## Ru (No. 194), interstitial N paired with Si substituting for Ru, 96-atom host supercell, defects separated by 1.71 Å, no host atom adjacent to both, 4 ruthenium atoms next to the nitrogen
DFT (r2SCAN) results
minimum N-Ru distance: 2.04 angstrom